Simulation summary

DFT (LDA) run on r-BN (space group R3m), sheet, 2 layers finished: cleavage energy E_cl = 0.3 J/m2
PBE+D3(BJ) run on MoS2Se2W (space group Pm), 2D sheet, N = 3 layers finished: cleavage energy E_cl = 0.6 J/m2
r2SCAN+D3(BJ) run on monoclinic InSe (space group C2/m), sheet, 1 layer finished: cleavage energy E_cl = 0.4 J/m2
PET-MAD-S 1.6+D3(BJ) (machine-learned potential) run on HfSSe (space group C2/m), 2D sheet, N = 3 layers finished: cleavage energy E_cl = 0.3 J/m2